In- and Ta-codoped o-ZrO<sub>2</sub> (Pca2₁), In at 3.12% and Ta at 3.12% of the cation sublattice, stress-free, one Zr<sub>30</sub>InTaO<sub>64</sub> SQS, monodomain, 1 = long axis, 3 = polarization direction with fluorite as the nonpolar reference by r²SCAN (remark: not checked against measurements) => elastic constant C<sub>11</sub> 341 GPa, elastic constant C<sub>22</sub> 383 GPa, elastic constant C<sub>33</sub> 376 GPa, elastic constant C<sub>23</sub> 125 GPa, elastic constant C<sub>13</sub> 98 GPa, elastic constant C<sub>12</sub> 131 GPa
wurtzite Al0.83Sc0.17N with Lu on 4.17% of the cation sites, stress-free, one quasi-random Al38Sc8Lu2N48 cell, single domain by DFT-LDA (remark: not checked against measurements) => elastic constant C<sub>11</sub> 330 GPa, elastic constant C<sub>12</sub> 150 GPa, elastic constant C<sub>13</sub> 133 GPa, elastic constant C<sub>33</sub> 257 GPa, elastic constant C<sub>44</sub> 100 GPa
vacancy-compensated Ba-doped Pca2₁ HfO<sub>2</sub>, Ba on 3.12% of cation sites and vacancies on 1.56% of O sites, biaxially strained (-3%) (001) film, one Hf<sub>31</sub>BaO<sub>63</sub> special quasi-random supercell, monodomain state, direction 1 the long axis and direction 3 the polar axis, with P measured from fluorite by r2SCAN+rVV10 (remark: not checked against measurements) => elastic constant C<sub>11</sub> 478 GPa, elastic constant C<sub>22</sub> 382 GPa, elastic constant C<sub>33</sub> 420 GPa, elastic constant C<sub>23</sub> 153 GPa, elastic constant C<sub>13</sub> 149 GPa, elastic constant C<sub>12</sub> 212 GPa
polar orthorhombic (space group No. 29) HfO<sub>2</sub> co-substituted with Gd (6.25% of cation sites) and Ti (3.12% of cation sites) plus compensating O-site vacancies (1.56% of O sites), stress-free, one Hf<sub>29</sub>Gd<sub>2</sub>TiO<sub>63</sub> SQS, monodomain, 1 = long axis, 3 = polarization direction with fluorite as the nonpolar reference by GGA-PBEsol (remark: not checked against measurements) => elastic constant C<sub>11</sub> 362 GPa, elastic constant C<sub>22</sub> 378 GPa, elastic constant C<sub>33</sub> 380 GPa, elastic constant C<sub>23</sub> 130 GPa, elastic constant C<sub>13</sub> 118 GPa, elastic constant C<sub>12</sub> 146 GPa
Ce-doped polar orthorhombic (Pca2_1) ZrO<sub>2</sub> with Ce on 12.5% of cation sites, the dopants filling adjacent cation planes normal to the polar phase's c axis in turn, zero stress, Zr<sub>28</sub>Ce<sub>4</sub>O<sub>64</sub> supercell, single domain, axis 1 ∥ long axis, axis 3 ∥ P (fluorite reference) by GGA-PBEsol (remark: not checked against measurements) => elastic constant C<sub>11</sub> 337 GPa, elastic constant C<sub>22</sub> 371 GPa, elastic constant C<sub>33</sub> 362 GPa, elastic constant C<sub>23</sub> 132 GPa, elastic constant C<sub>13</sub> 116 GPa, elastic constant C<sub>12</sub> 144 GPa
w-GaN:La with La at 25% of cation sites, zero pressure, one Ga<sub>36</sub>La<sub>12</sub>N<sub>48</sub> SQS, single-domain state by HSE (remark: not checked against measurements) => elastic constant C<sub>11</sub> 226 GPa, elastic constant C<sub>12</sub> 109 GPa, elastic constant C<sub>13</sub> 99 GPa, elastic constant C<sub>33</sub> 250 GPa, elastic constant C<sub>44</sub> 58 GPa
w-Al<sub>0.67</sub>Sc<sub>0.33</sub>N:La with La at 8.33% of cation sites, (0001) film, -1% epitaxial strain, one Al<sub>28</sub>Sc<sub>16</sub>La<sub>4</sub>N<sub>48</sub> SQS supercell, single-domain state by DFT-LDA (remark: not checked against measurements) => elastic constant C<sub>11</sub> 256 GPa, elastic constant C<sub>12</sub> 147 GPa, elastic constant C<sub>13</sub> 127 GPa, elastic constant C<sub>33</sub> 218 GPa, elastic constant C<sub>44</sub> 73 GPa
w-ZnO:Ca with Ca at 8.33% of cation sites, (0001) film, -3% epitaxial strain, one Zn<sub>44</sub>Ca<sub>4</sub>O<sub>48</sub> SQS supercell, single-domain state by GGA-PBEsol (remark: not checked against measurements) => elastic constant C<sub>11</sub> 192 GPa, elastic constant C<sub>12</sub> 127 GPa, elastic constant C<sub>13</sub> 119 GPa, elastic constant C<sub>33</sub> 248 GPa, elastic constant C<sub>44</sub> 27 GPa